Computed values

When P substituting for S (site 5 of 6) in Cd3HgZn2S6 (P3m1) (1 in 18) is calculated with r2SCAN+rVV10 (remark: doubtful), the net spin moment of the cell is 0.438 μB and the largest spin moment on one atom is 0.074 μB.
When a neutral Ga vacancy in GaAl2P3 (P63mc) (36-atom cell) is calculated with GGA-PBEsol (remark: doubtful), the net spin moment of the cell is 0.374 μB and the largest spin moment on one atom is 0.089 μB.
We ran mBEEF on a neutral Ca vacancy (site 1 of 2) in KCa2O6I (R3) (40-atom cell) and found that its net spin moment of the cell is 2 μB and its largest spin moment on one atom is 0.364 μB.
When substitutional C on the N site (site 6 of 8) in YScN<sub>2</sub> (No. 25) (1 in 16) is calculated with r2SCAN+D3(BJ), the net spin moment of the cell is 1 μB and the largest spin moment on one atom is 0.498 μB.
When substitutional Nb on the vanadium site in Ba<sub>2</sub>VS<sub>4</sub> (No. 139) (1 in 5) is calculated with r2SCAN+rVV10, the net spin moment of the cell is 4.934 μB and the largest spin moment on one atom is 1.228 μB.
When a neutral O interstitial in Fr<sub>2</sub>Na<sub>3</sub>Br<sub>5</sub> (No. 12) (30-atom cell) is calculated with r²SCAN, the net spin moment of the cell is 2 μB and the largest spin moment on one atom is 1.482 μB.
We ran GGA-PBEsol on a neutral native Na interstitial in NaSrVF<sub>6</sub> (No. 149) (27-atom cell) and found that its net spin moment of the cell is 7 μB and its largest spin moment on one atom is 1.857 μB.
We ran GGA-PBEsol on substitutional Bi on the Si site in Li<sub>2</sub>CdSiO<sub>4</sub> (No. 31) (1 in 4) and found that its net spin moment of the cell is 0.942 μB and its largest spin moment on one atom is 0.181 μB.
We ran PBEsol+D3 on substitutional Sb on the Si site in Ag<sub>2</sub>CdSiS<sub>4</sub> (No. 31) (1 in 4) and found that its net spin moment of the cell is 0.926 μB and its largest spin moment on one atom is 0.227 μB.
We ran GGA-PBEsol on Re substituting for Si in HfSiO4 (I41/amd) (12.5% Re) (remark: doubtful: the run may have ended in a false, metastable or unconverged electronic or spin state) and found that its net spin moment of the cell is 1 μB and its largest spin moment on one atom is 0.439 μB.
We ran r²SCAN on Br substituting for Te (site 3 of 3) in Ba2MnTe3 (Pnma) (1 in 24) (remark: not the ground state) and found that its net spin moment of the cell is 39 μB and its largest spin moment on one atom is 4.456 μB.
We ran PBEsol+SOC on W substituting for Cd in rock-salt CdS (Fm-3m) (1 in 16) (remark: doubtful: the moment doesn't fit the electron count, so bands are partly filled on this k-mesh) and found that its net spin moment of the cell is 3.294 μB, its largest spin moment on one atom is 1.905 μB and its largest orbital moment on one atom, in size is 0.186 μB.
We ran r²SCAN on a neutral H interstitial in Mg<sub>2</sub>ZnO<sub>3</sub> (No. 164) (24-atom cell) and found that its net spin moment of the cell is 0.958 μB and its largest spin moment on one atom is 0.180 μB.
When substitutional Eu on the La site in Ba<sub>2</sub>LaTaO<sub>6</sub> (No. 148) (1 in 4) is calculated with r²SCAN (remark: doubtful: the cell isn't fully relaxed), the net spin moment of the cell is 6 μB and the largest spin moment on one atom is 5.922 μB.
We ran r²SCAN on the neutral Gd vacancy (site 2 of 4) in gadolinium pyrogermanate (No. 1) (44-atom cell) and found that its net spin moment of the cell is 50 μB and its largest spin moment on one atom is 6.756 μB.
When the neutral N vacancy (site 2 of 3) in Ca<sub>2</sub>LaTaN<sub>4</sub> (No. 31) (32-atom cell) is calculated with r²SCAN, the net spin moment of the cell is 1 μB and the largest spin moment on one atom is 0.093 μB.